Simulation summary

When 1,2,4-triazole adsorbed on W(110), with half a layer of O in threefold hollows (2×1) (coverage 0.88 per nm², reacted: split into C2H2N3 (on W) and H (on W), 1 C-H bond opened) is calculated with rev-vdW-DF2 (remark: not checked against measurements; other products may be lower), the reactive chemisorption energy, gas-phase reference (negative = exothermic) is -1.94 eV. When SiH$_{2}$I$_{2}$ adsorbed on clean Si(100)-(2×2), primitive cell, buckled dimers (coverage 0.85 per nm², reacted: split into SiH2I (on Si) and I (on Si), 1 I-Si bond opened) is calculated with RPBE-D3//r²SCAN+rVV10 (remark: the same calculation in r2SCAN+rVV10 missed its lab check; other products may be lower), the reactive chemisorption energy, gas-phase reference (negative = exothermic) is -2.68 eV. When CF3COOH adsorbed on amorphous SiO2 with 2.1 OSiMe3 and 2.1 OH per nm² (coverage 0.69 per nm², reacted: C3H4O2F3 (with CH3 from the surface, on Si)) is calculated with RPBE-D3//r²SCAN+rVV10 (remark: not checked against measurements; one small patch, and a learned potential made the glass; the surface is metastable, as it has a lower form; other products may be lower), the reactive chemisorption energy, gas-phase reference (negative = exothermic) is -1.23 eV. We ran HSE06-D3//r²SCAN+rVV10 on SiCl$_{4}$ on amorphous HfO$_{2}$ with 6.7 OH/nm² (coverage 0.84 per nm², reacted: split into SiCl3 (on O) and Cl (on Hf), 1 Si-Cl bond opened) (remark: not checked against measurements; one small patch, and a learned potential made the glass; other products may be lower) and found that its reactive chemisorption energy, gas-phase reference (negative = exothermic) is -2.26 eV. We ran RPBE-D3//r²SCAN+rVV10 on SiMe3Cl adsorbed on amorphous Al2O3 with 7.2 OH per nm² (coverage 0.90 per nm², reacted: split into SiC3H9 (on O) and Cl (unbound), 1 Si-Cl bond opened) (remark: not checked against measurements; one small patch, and a learned potential made the glass; the surface is metastable, as it has a lower form; other products may be lower) and found that its reactive chemisorption energy, gas-phase reference (negative = exothermic) is -1.29 eV. We ran HSE06-D3//r²SCAN+rVV10 on ClF$_{3}$ adsorbate on the (110) face of chlorinated rutile TiO$_{2}$, 2.6 terminal Cl/nm² and 2.6 bridging Cl/nm² (coverage 0.87 per nm², reacted: split into F2Cl (on Cl) and F (on Ti), 1 Cl-F bond opened) (remark: not checked against measurements; depends on the slab's thickness; other products may be lower) and found that its reactive chemisorption energy, gas-phase reference (negative = exothermic) is -1.46 eV. We ran r²SCAN+rVV10 on clean GaN(10$\bar{1}$0) with adsorbed MoO$_{2}$Cl$_{2}$ (coverage 1.01 per nm², reacted: split into MoO2Cl (on Ga and N) and Cl (on Ga), 1 Mo-Cl bond opened) (remark: not checked against measurements; other products may be lower) and found that its reactive chemisorption energy, gas-phase reference (negative = exothermic) is -3.60 eV. We ran r²SCAN+rVV10 on PH$_{3}$/Ru(0001), clean surface (coverage 0.99 per nm², reacted: split into P (on Ru) and 3 × H (on Ru), 3 P-H bonds opened) (remark: this method missed its lab check; other products may be lower) and found that its reactive chemisorption energy, gas-phase reference (negative = exothermic) is -4.32 eV. When clean AlN(10$\bar{1}$0) with adsorbed GeH$_{4}$ (coverage 1.08 per nm², reacted: split into GeH3 (on N) and H (on Al), 1 Ge-H bond opened) is calculated with ωB97M-V//r²SCAN+rVV10 (remark: not checked against measurements; other products may be lower), the reactive chemisorption energy, gas-phase reference (negative = exothermic) is -2.06 eV. We ran r²SCAN+rVV10 on AlMe2(OiPr) adsorbed on Si0.5Ge0.5(100)-(2×1), with one H on each dimer atom (coverage 0.82 per nm², reacted: its O on 1 Si, its Al on 1 Ge, inserted into a surface bond, and in the surface 1 Ge-Si bond opened) (remark: not checked against measurements; one random arrangement of the alloy; counts from the monomer, though the vapour can be largely dimers; other products may be lower) and found that its reactive chemisorption energy, gas-phase reference (negative = exothermic) is -1.21 eV. We ran r²SCAN+rVV10 on HCl adsorbed on clean Ge(100)-(2×2), primitive cell, buckled dimers (coverage 0.78 per nm², reacted: split into Cl (on Ge) and H (on Ge), 1 Cl-H bond opened) (remark: this method missed its lab check; other products may be lower) and found that its reactive chemisorption energy, gas-phase reference (negative = exothermic) is -1.96 eV. We ran RPBE-D3//r²SCAN+rVV10 on EtSH adsorbed on hydroxylated wurtzite ZnO(0001), with 5.6 bridging OH per nm² (coverage 0.92 per nm², reacted: split into C2H5S (on Zn) and H (on O), 1 S-H bond opened) (remark: not checked against measurements; the slab has an unscreened polarization field; other products may be lower) and found that its reactive chemisorption energy, gas-phase reference (negative = exothermic) is -1.99 eV.